First-principles data

formula, case, method, remark, result
bare amorphous Al₂O₃ substrate, "reaction Hf(NEtMe)4 → Hf(NEtMe)3* + NEtMe* (Hf(NEtMe)4 = tetrakis(ethylmethylamido)hafnium), 1.11 nm² cell", optB88-vdW//r2SCAN+rVV10, r2SCAN+rVV10 missed its lab check on barriers; an unconfirmed saddle; crowded by its periodic images; one patch of a glass that a learned potential made, transition-state energy (relative to the separated reactants) -3.46 eV
a-SiCN:H with 39 at.% H (modeled as Si₃₆N₂₂C₂₈H₅₄), "reaction Si-CH3 + H2S → Si-SH + CH4 of one molecule with one Si-CH3 bond, mean over 3 typical bonds", rev-vdW-DF2 on r2SCAN+rVV10 geometries, "barely checked against measurements; the glass is a bond-switching model; probably about 0.2 eV too low, to judge by coupled cluster on molecules", transition-state energy (relative to the free gas and the empty glass) 1.96 eV; activation barrier (from the molecule's lowest state beside the bond) 2.26 eV
OH-terminated amorphous HfO₂ (6.7 OH nm⁻²), "reaction [C2H3O2]* + HfCp2Me2 → Me* + [C2H3O2]Hf(C5H5)2Me* (HfCp2Me2 = bis(cyclopentadienyl)dimethylhafnium) at a full inhibitor layer of acetic acid (bound by AcOH + OH* → C2H3O2* + H2O; 6.7 per nm²), 1.19 nm² cell", HSE06-D3(BJ)//r2SCAN+rVV10, "not checked against measurements; from a constrained structure, not a true saddle; one patch of a glass that a learned potential made", transition-state energy (relative to the separated reactants) 1.04 eV; activation barrier (from the adsorbed state) 1.87 eV
amorphous SiN:H containing 20 at.% hydrogen (modeled as Si₄₄N₆₂H₂₆), "reaction Si-H + H2O → Si-OH + H2 of one molecule with one Si-H bond, at one 1.48 Å bond picked for a low product, with the attacked Si bonded to 1 H and 3 N, and the leaving H to 1 Si", r2SCAN+rVV10, "barely checked against measurements; the glass is a bond-switching model; probably about 0.2 eV too low, to judge by coupled cluster on molecules", transition-state energy (relative to the free gas and the empty glass) 1.21 eV; activation barrier (from the molecule's lowest state beside the bond) 1.91 eV
bare Ru(0001), "reaction Ru(EtCp)2 → C14H17Ru* + H* (by C-H scission; Ru(EtCp)2 = bis(ethylcyclopentadienyl)ruthenium) at a full inhibitor layer of diethyl disulfide (bound by Et2S2 → 2 C2H5S*; 2.5 per nm²), less one molecule per cell,, 1.57 nm² cell", r2SCAN+rVV10, not checked against measurements, "transition-state energy (relative to the separated reactants) -0.72 eV; activation barrier (from the adsorbed state) 0.59 eV; shift of the transition-state energy by the inhibitor (inhibited less uninhibited surface, each at its best site) 1.57 eV; reaction energy (from the separated reactants to the adsorbed products) -1.66 eV"
bare tungsten(110), "reaction [C2H3O2]* + Mo(cht)(CO)3 → [C2H3O2]Mo(cht)(CO)2* + CO (Mo(cht)(CO)3 = tricarbonyl(cycloheptatriene)molybdenum) at a full inhibitor layer of acetic acid (bound by AcOH → C2H3O2* + ½ H2; 7.4 per nm²), 1.48 nm² cell", optB88-vdW//r2SCAN+rVV10, not checked against measurements; an unconfirmed saddle, transition-state energy (relative to the separated reactants) 1.07 eV; activation barrier (from the adsorbed state) 1.85 eV
bare copper(111), "reaction MoO2Br2 → MoO2Br* + Br*, 0.88 nm² cell", r2SCAN+rVV10, this method missed its lab check on barriers; a structure isn't fully relaxed; an unconfirmed saddle, transition-state energy (relative to the separated reactants) -1.74 eV
amorphous Si₃N₄ with 4.3×10¹⁴ cm⁻² NH₂ and 4.3×10¹⁴ cm⁻² NH, "reaction [C2F3O2]* + Ru(tmm)(CO)3 → [C2F3O2]Ru(tmm)(CO)2* + CO (Ru(tmm)(CO)3 = tricarbonyl(trimethylenemethane)ruthenium) at a full inhibitor layer of CF3COOH (bound by CF3COOH + NH2* → C2O2F3* + NH3; 3.4 per nm²), 1.16 nm² cell", HSE06-D3(BJ)//r2SCAN+rVV10, not checked against measurements; an unconfirmed saddle; its edge-sharing tetrahedra may be unusually reactive; one patch of a glass that a learned potential made; the slab has a lower form, transition-state energy (relative to the separated reactants) 1.37 eV; activation barrier (from the adsorbed state) 1.81 eV
amorphous SiO2 with 4.1 OH per nm², "reaction O-H* + Hf(MeCp)2Me(OMe) → O-Hf(MeCp)2(OMe)* + CH4 (Hf(MeCp)2Me(OMe) = methoxo(methyl)bis(methylcyclopentadienyl)hafnium) at a full inhibitor layer of (dimethylamino)trimethylsilane (bound by SiMe3(NMe2) + H* → SiC3H9* + C2H7N; 2.8 per nm²), less one molecule per cell,, 1.45 nm² cell", HSE06-D3(BJ)//r2SCAN+rVV10, not checked against measurements; one patch of a glass that a learned potential made; the slab has a lower form, "transition-state energy (relative to the separated reactants) 0.44 eV; activation barrier (from the adsorbed state) 1.48 eV; shift of the transition-state energy by the inhibitor (inhibited less uninhibited surface, each at its best site) 1.24 eV; reaction energy (from the separated reactants to the adsorbed products) -1.83 eV; reaction energy (from the separated reactants to the separated products) -1.69 eV"
m-ZrO₂(1̄11) hydroxylated with 4.5 bridging OH nm⁻², "reaction O-H* + HfCl4 → O-HfCl3* + HCl at a full inhibitor layer of bis(dimethylamino)dimethylsilane (bound by SiMe2(NMe2)2 + H* → SiC4H12N* + C2H7N; 2.3 per nm²), less one molecule per cell,, 1.33 nm² cell", HSE06-D3(BJ)//r2SCAN+rVV10, not checked against measurements, "transition-state energy (relative to the separated reactants) -2.52 eV; activation barrier (from the adsorbed state) 1.09 eV; shift of the transition-state energy by the inhibitor (inhibited less uninhibited surface, each at its best site) 0.29 eV; reaction energy (from the separated reactants to the adsorbed products) -2.89 eV; reaction energy (from the separated reactants to the separated products) -2.51 eV"
bare molybdenum(110), "reaction Ru(tmm)(CO)3 → C7H5O3Ru* + H* (by C-H scission; Ru(tmm)(CO)3 = tricarbonyl(trimethylenemethane)ruthenium) at a full inhibitor layer of acetylacetone (enol) (bound by Hacac → C5H7O2* + ½ H2; 3.3 per nm²), less one molecule per cell,, 1.54 nm² cell", optB88-vdW//r2SCAN+rVV10, not checked against measurements, "transition-state energy (relative to the separated reactants) 0.34 eV; activation barrier (from the adsorbed state) 0.99 eV; shift of the transition-state energy by the inhibitor (inhibited less uninhibited surface, each at its best site) 4.62 eV; reaction energy (from the separated reactants to the adsorbed products) -0.81 eV"
borosilicate glass with an atomic ratio B:Si = 4:15 (modeled as Si₃₀B₈O₇₂), "reaction B-O + HF → B-F + H-O of one molecule with one B-O bond, at one 1.36 Å bond picked as typical, with the attacked B bonded to 3 O, and the leaving O to 1 B and 1 Si at an angle of 145° to the bond", r2SCAN on r2SCAN+rVV10 geometries, "barely checked against measurements; the glass is a bond-switching model; probably about 0.2 eV too low, to judge by coupled cluster on molecules; the attacked bond doesn't fully break", transition-state energy (relative to the free gas and the empty glass) 0.75 eV; activation barrier (from the molecule's lowest state beside the bond) 1.09 eV